Simulation summary

We ran r²SCAN on iron replacing zinc (Fe$_{Zn}$) in wurtzite ZnTe [P6$_3$mc, hexagonal] (5.56% Fe) and found that its lattice parameter a is 4.313 Å, its c-axis lattice parameter is 7.101 Å, its average distance from the dopant site to its 4 nearest neighbors is 2.639 Å and its volumetric strain based on volume per atom is 0.037 %. When hexagonal MnFe$_3$ [P6$_3$/mmc, hexagonal] is calculated with GGA-PBEsol (remark: doubtful), the lattice parameter a is 4.880 Å and the c-axis lattice parameter is 3.880 Å. When germanium replacing antimony (Ge$_{Sb}$) (site 5 of 6) in monoclinic ordered In$_{0.5}$Ga$_{0.5}$Sb [Pm, monoclinic] (1 in 12) is calculated with r²SCAN, the lattice parameter a is 7.710 Å, the b-axis length is 4.448 Å, the c-axis lattice parameter is 10.97 Å, the average distance from the dopant site to its 4 nearest neighbors is 2.570 Å and the volumetric strain based on volume per atom is -2.065 %. We ran r²SCAN on Sn substituting for Sb (site 1 of 2) in Ca8Sb5Te [I-4] (1 in 10) and found that its lattice parameter a is 9.497 Å, its c-axis lattice parameter is 9.472 Å, its average distance from the dopant site to its 8 nearest neighbors is 3.342 Å and its volumetric strain based on volume per atom is 0.387 %. When gallium replacing boron (Ga$_{B}$) in tetragonal B$_2$CS [I$\bar{4}$2d, tetragonal] (1 in 32) is calculated with r²SCAN, the lattice parameter a is 4.180 Å, the c-axis lattice parameter is 8.253 Å, the average distance from the dopant site to its 2 nearest neighbors is 1.892 Å and the volumetric strain based on volume per atom is 2.173 %. When monoclinic PdSiS$_2$Se [C2/m, monoclinic] is calculated with r2SCAN+rVV10, the lattice parameter a is 14.19 Å, the b-axis length is 3.437 Å and the c-axis lattice parameter is 9.353 Å. When monoclinic Pb$_6$S$_5$ [C2/m, monoclinic] is calculated with GGA-PBEsol, the lattice parameter a is 7.080 Å, the b-axis length is 12.29 Å, the c-axis lattice parameter is 7.160 Å, the mass per unit volume is 7.928 g/cm³, the ⟨d$_{NN}$⟩ is 2.910 Å and the β angle of the conventional unit cell is 109.3 degrees. We ran r²SCAN on tetragonal YTiPt$_6$ [P4/mmm, tetragonal] and found that its lattice parameter a is 4.017 Å and its c-axis lattice parameter is 8.004 Å. We ran GGA-PBEsol on C15 GdNi$_2$ and found that its lattice parameter a is 7.077 Å. Experimentally, it has a = 7.2 Å (C15 Laves (MgCu2 type)). We ran GGA-PBEsol on cubic WCrFeAl [F$\bar{4}$3m, cubic] and found that its lattice parameter a is 5.862 Å. When Pb substituting for Al in LuAlO3 [Imma] (1 in 8) is calculated with r²SCAN, the lattice parameter a is 5.239 Å, the b-axis length is 7.689 Å, the c-axis lattice parameter is 5.250 Å, the average distance from the dopant site to its 6 nearest neighbors is 2.216 Å and the volumetric strain based on volume per atom is 6.580 %. When selenium replacing phosphorus (Se$_{P}$) (site 4 of 6) in trigonal In$_4$GaAlP$_6$ [P3m1, trigonal] (1 in 18) is calculated with r²SCAN, the lattice parameter a is 4.097 Å, the c-axis lattice parameter is 19.93 Å, the average distance from the dopant site to its 4 nearest neighbors is 2.611 Å and the volumetric strain based on volume per atom is 1.079 %. When rhombohedral Ti$_4$C$_3$O [R$\bar{3}$m, rhombohedral] is calculated with r²SCAN, the lattice parameter a is 3.067 Å and the c-axis lattice parameter is 29.92 Å. When phosphorus replacing oxygen (P$_{O}$) in orthorhombic MgHOF [Pnma, orthorhombic] (1 in 8) is calculated with HSE, the lattice parameter a is 10.30 Å, the b-axis length is 3.092 Å, the c-axis lattice parameter is 4.983 Å, the ⟨d$_{NN}$⟩ at the dopant site is 1.385 Å and the volumetric strain based on volume per atom is 9.403 %. We ran r²SCAN on Co substituting for Cu in AuCu2Zn [Pmmm] (1 in 16) and found that its lattice parameter a is 2.762 Å, its b-axis length is 3.585 Å, its c-axis lattice parameter is 5.486 Å, its average distance from the dopant site to its 12 nearest neighbors is 2.684 Å and its volumetric strain based on volume per atom is 0.105 %. When iron replacing titanium (Fe$_{Ti}$) (site 2 of 2) in D024 TiPd$_3$ [P6$_3$/mmc, hexagonal] (1 in 12) is calculated with r²SCAN, the lattice parameter a is 5.508 Å, the c-axis lattice parameter is 8.970 Å, the average distance from the dopant site to its 12 nearest neighbors is 2.763 Å and the volumetric strain based on volume per atom is -0.183 %. We ran r²SCAN on cubic CoC [Fm$\bar{3}$m, cubic] and found that its lattice parameter a is 3.982 Å, its mass per unit volume is 7.465 g/cm³, its ⟨d$_{NN}$⟩ is 1.991 Å and its mean Co–neighbor distance (6 nearest neighbors) is 1.991 Å. When cubic NaAu$_3$ZrTe$_4$ [P$\bar{4}$3m, cubic] is calculated with r²SCAN, the lattice parameter a is 6.549 Å. We ran r²SCAN on indium replacing titanium (In$_{Ti}$) in B11 TiAg (1 in 16) and found that its lattice parameter a is 2.897 Å, its c-axis lattice parameter is 8.223 Å, its average distance from the dopant site to its 12 nearest neighbors is 2.902 Å and its volumetric strain based on volume per atom is 0.712 %. We ran r²SCAN on tetragonal Rh$_2$NiGa$_3$ [P4/mmm, tetragonal] and found that its lattice parameter a is 2.996 Å and its c-axis lattice parameter is 8.705 Å. When Ag substituting for Pd (11-fold site) in hexagonal Pd2Ge [P-62m] (5.56% Ag) is calculated with r²SCAN, the lattice parameter a is 6.687 Å, the c-axis lattice parameter is 3.515 Å, the average distance from the dopant site to its 11 nearest neighbors is 2.854 Å and the volumetric strain based on volume per atom is 0.790 %. We ran r2SCAN+rVV10 on iron replacing antimony (Fe$_{Sb}$) in tetradymite-type Sb$_2$SeTe$_2$ (1 in 14) and found that its lattice parameter a is 4.178 Å, its c-axis lattice parameter is 30.31 Å, its average distance from the dopant site to its 6 nearest neighbors is 2.737 Å and its volumetric strain based on volume per atom is -1.342 %. When silver replacing zinc (Ag$_{Zn}$) in tetragonal ScHfZnIn [P4mm, tetragonal] (1 in 8) is calculated with r²SCAN, the lattice parameter a is 3.165 Å, the c-axis lattice parameter is 7.974 Å, the average distance from the dopant site to its 12 nearest neighbors is 2.998 Å and the volumetric strain based on volume per atom is 0.587 %. When FeNiGe [P63/mmc] is calculated with r²SCAN (remark: not the ground state), the lattice parameter a is 4.069 Å, the c-axis lattice parameter is 5.073 Å, the mass per unit volume is 8.547 g/cm³, the ⟨d$_{NN}$⟩ is 2.411 Å and the closest atom–atom distance is 2.349 Å. When FeNiGe (P63/mmc) is measured, a = 4.01 Å (NiAs type).